Relaxed structures from a DFT study of N2 adsorbed on Al/Cu-terminated θ-CuAl2(101)

They can include metastable forms and reference structures, such as a clean host or a free molecule. Learned potentials proposed many of the starting structures, and made any amorphous part.

A slab (Al48Cu24N2), relaxed in rev-vdW-DF2 with the first 30 atoms held:
74
Lattice="12.0884 0 0 -3.0221 11.6434 0 0 0 22.5" pbc="T T F"
Al 3.979 2.763 6
Al 10.023 2.763 6
Al 0.957 6.644 6
Al 7.001 6.644 6
Al -2.065 10.525 6
Al 3.979 10.525 6
Cu 0 1.254 6.348
Cu 6.044 1.254 6.348
Cu 3.022 5.135 6.348
Cu 9.066 5.135 6.348
Cu 0 9.016 6.348
Cu 6.044 9.016 6.348
Al 0.957 3.626 6.696
Al 7.001 3.626 6.696
Al 3.979 7.507 6.696
Al 10.023 7.507 6.696
Al 0.957 11.388 6.696
Al 7.001 11.388 6.696
Al 2.065 1.235 7.896
Al 8.11 1.235 7.896
Al -0.957 5.116 7.896
Al 5.088 5.116 7.896
Al 2.065 8.997 7.896
Al 8.11 8.997 7.896
Cu 3.022 3.607 8.244
Cu 9.066 3.607 8.244
Cu 0 7.488 8.244
Cu 6.044 7.488 8.244
Cu 3.022 11.369 8.244
Cu 9.066 11.369 8.244
Al 5.071 2.083 8.591
Al 11.116 2.083 8.591
Al 2.049 5.964 8.591
Al 8.092 5.964 8.59
Al -0.973 9.845 8.592
Al 5.072 9.846 8.591
Al 0.967 3.565 9.757
Al 7.012 3.566 9.757
Al 3.99 7.446 9.756
Al 10.032 7.446 9.756
Al 0.967 11.329 9.756
Al 7.012 11.328 9.757
Cu 3.009 2.043 10.149
Cu 9.054 2.042 10.148
Cu -0.013 5.924 10.149
Cu 6.032 5.924 10.148
Cu 3.01 9.805 10.146
Cu 9.054 9.805 10.148
Al 0.966 0.493 10.507
Al 7.011 0.493 10.506
Al 3.991 4.373 10.505
Al 10.032 4.374 10.504
Al 0.965 8.257 10.508
Al 7.01 8.256 10.506
Al 11.09 1.996 11.65
Al 2.027 5.875 11.642
Al 8.067 5.875 11.649
Al 5.046 1.994 11.65
Al -0.998 9.757 11.653
Al 5.046 9.758 11.65
Cu 3.044 0.425 12.033
Cu 9.09 0.425 12.032
Cu 0.023 4.307 12.032
Cu 6.067 4.305 12.032
Cu 3.047 8.188 12.029
Cu 9.088 8.187 12.032
Al 1.666 2.521 12.345
Al 7.71 2.519 12.345
Al -1.364 6.396 12.343
Al 4.687 6.399 12.345
Al 1.67 10.287 12.341
Al 7.711 10.282 12.345
N 0.796 7.54 15.244
N 1.412 7.081 16.033

A slab (Al48Cu24N2), relaxed in rev-vdW-DF2 with the first 30 atoms held:
74
Lattice="12.0884 0 0 -3.0221 11.6434 0 0 0 22.5" pbc="T T F"
Al 3.979 2.763 6
Al 10.023 2.763 6
Al 0.957 6.644 6
Al 7.001 6.644 6
Al -2.065 10.525 6
Al 3.979 10.525 6
Cu 0 1.254 6.348
Cu 6.044 1.254 6.348
Cu 3.022 5.135 6.348
Cu 9.066 5.135 6.348
Cu 0 9.016 6.348
Cu 6.044 9.016 6.348
Al 0.957 3.626 6.696
Al 7.001 3.626 6.696
Al 3.979 7.507 6.696
Al 10.023 7.507 6.696
Al 0.957 11.388 6.696
Al 7.001 11.388 6.696
Al 2.065 1.235 7.896
Al 8.11 1.235 7.896
Al -0.957 5.116 7.896
Al 5.088 5.116 7.896
Al 2.065 8.997 7.896
Al 8.11 8.997 7.896
Cu 3.022 3.607 8.244
Cu 9.066 3.607 8.244
Cu 0 7.488 8.244
Cu 6.044 7.488 8.244
Cu 3.022 11.369 8.244
Cu 9.066 11.369 8.244
Al 5.072 2.083 8.591
Al 11.115 2.083 8.591
Al 2.048 5.963 8.59
Al 8.093 5.964 8.591
Al -0.972 9.846 8.591
Al 5.071 9.845 8.592
Al 0.967 3.566 9.757
Al 7.011 3.565 9.757
Al 3.988 7.446 9.755
Al 10.035 7.446 9.756
Al 0.968 11.328 9.757
Al 7.011 11.329 9.756
Cu 3.01 2.042 10.148
Cu 9.054 2.042 10.149
Cu -0.012 5.924 10.148
Cu 6.031 5.924 10.149
Cu 3.01 9.805 10.148
Cu 9.054 9.805 10.146
Al 0.967 0.493 10.506
Al 7.01 0.493 10.507
Al 3.987 4.374 10.504
Al 10.035 4.373 10.505
Al 0.966 8.256 10.506
Al 7.01 8.257 10.508
Al 5.046 1.996 11.649
Al 2.023 5.875 11.649
Al 8.071 5.875 11.642
Al -0.998 9.758 11.65
Al 11.09 1.994 11.651
Al 5.046 9.757 11.653
Cu 3.046 0.425 12.032
Cu 9.089 0.425 12.033
Cu 0.023 4.305 12.032
Cu 6.067 4.307 12.032
Cu 3.044 8.187 12.032
Cu 9.092 8.188 12.029
Al 1.666 2.519 12.345
Al 7.71 2.521 12.345
Al -1.357 6.399 12.345
Al 4.681 6.396 12.343
Al 1.666 10.282 12.345
Al 7.715 10.286 12.342
N 6.836 7.569 15.258
N 7.445 7.074 16.03

A slab (Al48Cu24N2), relaxed in rev-vdW-DF2 with the first 30 atoms held:
74
Lattice="12.0884 0 0 -3.0221 11.6434 0 0 0 22.5" pbc="T T F"
Al 3.979 2.763 6
Al 10.023 2.763 6
Al 0.957 6.644 6
Al 7.001 6.644 6
Al -2.065 10.525 6
Al 3.979 10.525 6
Cu 0 1.254 6.348
Cu 6.044 1.254 6.348
Cu 3.022 5.135 6.348
Cu 9.066 5.135 6.348
Cu 0 9.016 6.348
Cu 6.044 9.016 6.348
Al 0.957 3.626 6.696
Al 7.001 3.626 6.696
Al 3.979 7.507 6.696
Al 10.023 7.507 6.696
Al 0.957 11.388 6.696
Al 7.001 11.388 6.696
Al 2.065 1.235 7.896
Al 8.11 1.235 7.896
Al -0.957 5.116 7.896
Al 5.088 5.116 7.896
Al 2.065 8.997 7.896
Al 8.11 8.997 7.896
Cu 3.022 3.607 8.244
Cu 9.066 3.607 8.244
Cu 0 7.488 8.244
Cu 6.044 7.488 8.244
Cu 3.022 11.369 8.244
Cu 9.066 11.369 8.244
Al 5.072 2.083 8.591
Al 11.116 2.083 8.591
Al 2.048 5.964 8.59
Al 8.093 5.964 8.591
Al -0.972 9.846 8.591
Al 5.071 9.845 8.592
Al 0.968 3.566 9.757
Al 7.011 3.565 9.757
Al 3.988 7.446 9.756
Al 10.035 7.446 9.755
Al 0.968 11.328 9.757
Al 7.011 11.329 9.755
Cu 3.01 2.042 10.148
Cu 9.054 2.043 10.149
Cu -0.012 5.924 10.148
Cu 6.031 5.924 10.149
Cu 3.01 9.805 10.148
Cu 9.055 9.805 10.146
Al 0.966 0.493 10.506
Al 7.01 0.493 10.507
Al 3.988 4.374 10.505
Al 10.035 4.373 10.505
Al 0.966 8.256 10.506
Al 7.009 8.257 10.508
Al 5.046 1.996 11.65
Al 2.023 5.876 11.65
Al 8.071 5.875 11.642
Al -0.998 9.758 11.65
Al 11.091 1.994 11.651
Al 5.046 9.757 11.653
Cu 3.046 0.425 12.032
Cu 9.089 0.425 12.033
Cu 0.023 4.306 12.032
Cu 6.067 4.308 12.033
Cu 3.045 8.187 12.032
Cu 9.092 8.188 12.028
Al 1.666 2.519 12.345
Al 7.71 2.521 12.345
Al -1.357 6.399 12.345
Al 4.683 6.397 12.344
Al 1.667 10.282 12.345
Al 7.715 10.287 12.341
N 6.908 7.577 15.27
N 7.576 7.138 16.027

A slab (Al48Cu24N2), relaxed in rev-vdW-DF2 with the first 30 atoms held:
74
Lattice="12.0884 0 0 -3.0221 11.6434 0 0 0 22.5" pbc="T T F"
Al 3.979 2.763 6
Al 10.023 2.763 6
Al 0.957 6.644 6
Al 7.001 6.644 6
Al -2.065 10.525 6
Al 3.979 10.525 6
Cu 0 1.254 6.348
Cu 6.044 1.254 6.348
Cu 3.022 5.135 6.348
Cu 9.066 5.135 6.348
Cu 0 9.016 6.348
Cu 6.044 9.016 6.348
Al 0.957 3.626 6.696
Al 7.001 3.626 6.696
Al 3.979 7.507 6.696
Al 10.023 7.507 6.696
Al 0.957 11.388 6.696
Al 7.001 11.388 6.696
Al 2.065 1.235 7.896
Al 8.11 1.235 7.896
Al -0.957 5.116 7.896
Al 5.088 5.116 7.896
Al 2.065 8.997 7.896
Al 8.11 8.997 7.896
Cu 3.022 3.607 8.244
Cu 9.066 3.607 8.244
Cu 0 7.488 8.244
Cu 6.044 7.488 8.244
Cu 3.022 11.369 8.244
Cu 9.066 11.369 8.244
Al 5.071 2.083 8.591
Al 11.114 2.082 8.59
Al 2.049 5.964 8.592
Al 8.094 5.965 8.591
Al -0.973 9.845 8.591
Al 5.071 9.845 8.591
Al 0.966 3.565 9.755
Al 7.013 3.565 9.756
Al 3.989 7.448 9.756
Al 10.034 7.447 9.757
Al 0.967 11.328 9.757
Al 7.012 11.328 9.757
Cu 3.009 2.043 10.149
Cu 9.054 2.043 10.149
Cu -0.012 5.924 10.148
Cu 6.032 5.924 10.146
Cu 3.009 9.805 10.149
Cu 9.054 9.805 10.148
Al 0.965 0.493 10.505
Al 7.013 0.491 10.505
Al 3.987 4.376 10.508
Al 10.032 4.375 10.506
Al 0.966 8.255 10.507
Al 7.011 8.256 10.506
Al 5.049 1.994 11.642
Al 11.089 1.994 11.649
Al -0.998 9.758 11.65
Al 2.024 5.876 11.653
Al 8.068 5.877 11.65
Al 5.046 9.756 11.651
Cu 3.045 0.426 12.032
Cu 9.089 0.424 12.032
Cu 0.022 4.306 12.032
Cu 6.069 4.307 12.029
Cu 3.044 8.188 12.033
Cu 9.09 8.187 12.032
Al 1.659 2.515 12.343
Al 7.709 2.518 12.345
Al -1.356 6.401 12.345
Al 4.693 6.407 12.341
Al 1.666 10.283 12.345
Al 7.711 10.282 12.345
N 3.834 3.67 15.234
N 4.441 3.195 16.019

A slab (Al48Cu24N2), relaxed in rev-vdW-DF2 with the first 30 atoms held:
74
Lattice="12.0884 0 0 -3.0221 11.6434 0 0 0 22.5" pbc="T T F"
Al 3.979 2.763 6
Al 10.023 2.763 6
Al 0.957 6.644 6
Al 7.001 6.644 6
Al -2.065 10.525 6
Al 3.979 10.525 6
Cu 0 1.254 6.348
Cu 6.044 1.254 6.348
Cu 3.022 5.135 6.348
Cu 9.066 5.135 6.348
Cu 0 9.016 6.348
Cu 6.044 9.016 6.348
Al 0.957 3.626 6.696
Al 7.001 3.626 6.696
Al 3.979 7.507 6.696
Al 10.023 7.507 6.696
Al 0.957 11.388 6.696
Al 7.001 11.388 6.696
Al 2.065 1.235 7.896
Al 8.11 1.235 7.896
Al -0.957 5.116 7.896
Al 5.088 5.116 7.896
Al 2.065 8.997 7.896
Al 8.11 8.997 7.896
Cu 3.022 3.607 8.244
Cu 9.066 3.607 8.244
Cu 0 7.488 8.244
Cu 6.044 7.488 8.244
Cu 3.022 11.369 8.244
Cu 9.066 11.369 8.244
Al 5.071 2.083 8.591
Al 11.115 2.083 8.591
Al 2.048 5.964 8.59
Al 8.093 5.964 8.591
Al -0.972 9.845 8.591
Al 5.071 9.845 8.591
Al 0.967 3.566 9.757
Al 7.012 3.565 9.756
Al 3.988 7.447 9.755
Al 10.034 7.446 9.756
Al 0.968 11.328 9.757
Al 7.01 11.329 9.754
Cu 3.009 2.042 10.148
Cu 9.054 2.043 10.148
Cu -0.013 5.924 10.149
Cu 6.031 5.924 10.148
Cu 3.01 9.805 10.148
Cu 9.055 9.805 10.146
Al 0.966 0.494 10.505
Al 7.01 0.493 10.506
Al 3.987 4.373 10.504
Al 10.033 4.373 10.505
Al 0.966 8.256 10.506
Al 7.01 8.256 10.508
Al 5.046 1.995 11.65
Al 2.022 5.876 11.649
Al 8.07 5.875 11.646
Al 11.09 1.994 11.651
Al -0.998 9.758 11.651
Al 5.047 9.758 11.651
Cu 3.045 0.425 12.032
Cu 9.088 0.426 12.032
Cu 0.022 4.305 12.032
Cu 6.067 4.306 12.031
Cu 3.046 8.188 12.033
Cu 9.09 8.188 12.029
Al 1.666 2.519 12.345
Al 7.71 2.52 12.345
Al -1.357 6.4 12.345
Al 4.679 6.394 12.341
Al 1.666 10.282 12.345
Al 7.718 10.292 12.338
N 6.463 7.324 15.585
N 7.198 8.144 15.622
